According to r2SCAN meta-GGA, a H interstitial defect next to an O interstitial (H_i–O_i) in ferroelectric orthorhombic hafnium oxide (charge +1, at a 3-fold site of O, C1 symmetry, local vibrational mode: the highest of 4, mainly a stretch of O-H) (remark: the structure may be metastable in r2SCAN) has an anharmonic fundamental wavenumber without mode coupling of 3429 1/cm, an anharmonic first-overtone frequency of 6654 1/cm, an anharmonic v = 0 → 1 transition wavenumber on deuteration (H → D) of 2533 1/cm, an anharmonic isotopic frequency ratio ν_H/νD of 1.354 and a relative frequency shift due to anharmonicity Δν_anh/ν_harm of -5.3 %.
At the r2SCAN meta-GGA level, Cl on C's site next to interstitial H in 4H-SiC in P63mc (4H polytype, charge 0, Cs symmetry, local vibrational mode: the highest of 3, mainly a stretch of Si-H) shows an anharmonic fundamental wavenumber without mode coupling of 2185 1/cm, an anharmonic first-overtone frequency of 4321 1/cm, an anharmonic v = 0 → 1 transition wavenumber on deuteration (H → D) of 1575 1/cm, an anharmonic isotopic frequency ratio ν_H/νD of 1.388 and a relative frequency shift due to anharmonicity Δν_anh/ν_harm of -2.3 %.
According to r2SCAN meta-GGA, a C dopant on an O site next to a H interstitial defect (C_O–H_i) in bixbyite indium oxide (charge +1, C1 symmetry, local vibrational mode: the highest of 6, mainly a stretch of C-H) (remark: the neighbours' giving way would lower it by roughly 1%) has an anharmonic fundamental wavenumber without mode coupling of 2707 1/cm, an anharmonic first-overtone frequency of 5276 1/cm, an anharmonic v = 0 → 1 transition wavenumber on deuteration (H → D) of 2008 1/cm, an anharmonic isotopic frequency ratio ν_H/νD of 1.348 and a relative frequency shift due to anharmonicity Δν_anh/ν_harm of -5.0 %.
According to r2SCAN meta-GGA, a Se substitutional next to a H interstitial defect (Se_Si–H_i) in silicon-I (charge 0, C3v symmetry, local vibrational mode: the highest of 2, mainly a stretch of Si-H) (remark: a nearby empty level may soften the modes too much) has an anharmonic fundamental wavenumber without mode coupling of 1855 1/cm, an anharmonic first-overtone frequency of 3618 1/cm, an anharmonic v = 0 → 1 transition wavenumber on deuteration (H → D) of 1350 1/cm, an anharmonic isotopic frequency ratio ν_H/νD of 1.375 and a relative frequency shift due to anharmonicity Δν_anh/ν_harm of -4.7 %.
According to r2SCAN meta-GGA, a C interstitial next to a H interstitial defect (C_i–H_i) in C (carbon) in Fd-3m, no. 227 (charge +1, Cs symmetry, local vibrational mode: the highest of 6 found about its light atoms, mainly a stretch of C-H) has an anharmonic fundamental wavenumber without mode coupling of 3690 1/cm, an anharmonic first-overtone frequency of 7269 1/cm, an anharmonic v = 0 → 1 transition wavenumber on deuteration (H → D) of 2715 1/cm, an anharmonic isotopic frequency ratio ν_H/νD of 1.359 and a relative frequency shift due to anharmonicity Δν_anh/ν_harm of -2.8 %.